DFT results

Q: What does DFT-HSE06 give for V_N near the Si₃N₄/GaN(11̄00) interface (z = 5.2 Å into a-Si₃N₄ (z = 0 at interface 2), bonding neighbors: 3 Si) (remark: one site in one model; its rebonding leaves an atom further out short of a bond; this method missed its lab check)?
A: The defect transition level (+3/+1) above E_V of GaN is 2.53 eV, the energy from the +3/+1 defect transition level up to the GaN CBM is 0.68 eV, the +3/+1 CTL referenced to the VBM of amorphous Si₃N₄ is 1.61 eV and the trap depth below the conduction band of amorphous Si₃N₄, +3/+1 transition is 2.83 eV.

Q: What does LAK on r2SCAN geometries give for a Ga atom (bonded to 6 O; 3.94 Å from the defect) at interstitial H (charge -1; as H on metal; nearest metals Ga at 1.7 Å, Ga at 1.8 Å, Ga at 2.6 Å, Ga at 2.9 Å and Ga at 3.2 Å) in amorphous Ga2O3 (remark: such values missed their lab check; a learned potential made the glass; usually not the lowest form at this charge)?
A: The gallium-71 quadrupolar coupling C_Q is -21.2 MHz.

Task: estimate the HSE06 (partly with r2SCAN force constants) + T-matrix and Boltzmann transport result for a Cr-for-Ge substitution in zinc-blende GeSi (ordered model, q = -1, spin moment 3 μ_B, without phonon-carrier scattering, n_def = 1×10²⁰ cm⁻³) (remark: the same calculation in r2SCAN missed its lab check on dopants that give free carriers; leaves out scattering by the defect's spin or reorientation; rough, as its electronic state depends on the k-points; the real, disordered material conducts heat much less well; rough, as an atom is too loosely held to be harmonic).
Answer: relative lowering of the 300 K lattice thermal conductivity 82 % and increase in thermal resistivity at 300 K 34 m K/kW

Q: What does RPBE//rev-vdW-DF2 give for the N(CH₃)₂ adsorbate on the RhAl(110) slab with mixed Al–Rh termination and a pre-existing Al adlayer of 11.9 atoms/nm² (in-plane cell area 1.01 nm²) (remark: the same calculation in rev-vdW-DF2 missed its lab check on clean surfaces)?
A: The formation energy w.r.t. CH₄(g) + NH₃(g) + H₂(g) is 1.54 eV and the change in adsorption energy relative to the clean surface (positive = weaker binding) is -1.02 eV.

Q: What does LAK on r2SCAN geometries give for a Ga atom (bonded to 5 O; 3.73 Å from the defect) at an O vacancy (charge +2; the missing O was bonded to 2 In and 1 Ga; nearest metals In at 1.6 Å, Ga at 2.6 Å, In at 2.6 Å, Ga at 3.1 Å and Ga at 3.6 Å) in amorphous indium gallium oxide with an atomic In:Ga ratio of 1:2 (remark: such values missed their lab check; a learned potential made the glass; includes a lasting rearrangement of the glass)?
A: The gallium-71 quadrupolar coupling C_Q is -9.5 MHz.

Task: estimate the optB86b-vdW on r2SCAN geometries result for vacancy-assisted Ir migration in columbium carbide (NbC) (#225) (substitutional on the C site, paired with V_C) (remark: not checked against measurements; activation energies built on it missed their lab check).
Answer: migration barrier in all three dimensions 2.71 eV and highest saddle-point energy for solute jumps, relative to the most stable solute–vacancy pair 1.88 eV

Q: What does ωB97X-D3(BJ) give for the TS for gas-phase protolytic ligand exchange between AlH(CH₃)₂ and (CH₃)₂NNH₂ forming Al(CH₃N(CH₃)NH)(CH₃)₂ with release of H₂ (singlet PES)?
A: The breaking Al–H bond length is 1.83 Å, the Mayer bond index of the breaking Al···H bond is 0.45, the breaking H–N bond length is 1.39 Å, the Mayer bond index of the breaking H···N bond is 0.28, the d(Al–N) of the forming bond is 1.92 Å and the MBO of the forming Al–N bond is 0.73.

Q: What does r2SCAN+rVV10 give for the band of the antisymmetric C-H stretch of CH2 bonded to C and N (mixed with the antisymmetric C-H stretch of CH3 bonded to N; one mode per cell) at the reacting site after the step (O)2Hf(NEtMe)2* + H2O → (O)2Hf(NEtMe)(OH)* + HNEtMe (earlier: Hf(NEtMe)4 binds at O-H and loses NEtMe as HNEtMe, then the grafted group loses NEtMe as HNEtMe to another O-H) on amorphous SiO₂ with 4.1 OH/nm² (in-plane cell area of 1.5 nm²) (remark: such values missed their lab check in r2SCAN+rVV10; one small patch, and a learned potential made the glass; the product may have lower forms)?
A: The harm. freq. is 3019 cm⁻¹, the Morse estimate of the anharmonic vibrational wave number is 2886 cm⁻¹ and the harmonic wavenumber ν̃ of the deuterated analogue (D instead of H) is 2240 cm⁻¹.